Computed values

* SnMn2 (I4/mmm): HISS net magnetic moment μ 2.73 μB/atom; vs measured: SnMn2 (P63/mmc): saturation moment per atom = 0.9 μB
* GaAl2Cr6C3 (C2/m): r2SCAN meta-GGA net magnetic moment μ 0.42 μB/atom
* Au2PtNi (P2/m): HSE06 hybrid DFT net magnetic moment μ 0.28 μB/atom
* Ag5Co (P4/mmm): HSE06 hybrid DFT net magnetic moment μ 0.38 μB/atom
* GaHfCo2 (P4/mmm), (001)-plane biaxial strain: +3%: HSE06 hybrid DFT net magnetic moment μ 0.26 μB/atom; vs measured: unstrained GaHfCo2 (Heusler): saturation moment per atom = 0.15 μB
* VCo3Al2 (P4/mmm), on the lattice of ZrCo3Al2: DFT-LDA net magnetic moment μ 0.14 μB/atom
* AgCo2Ru (P3m1), under 6 GPa: r2SCAN meta-GGA net magnetic moment μ 0.84 μB/atom
* MoFr2OBr5 (I4mm), constrained to the Fr2MoOCl5 lattice: HLE17 net magnetic moment μ 0.11 μB/atom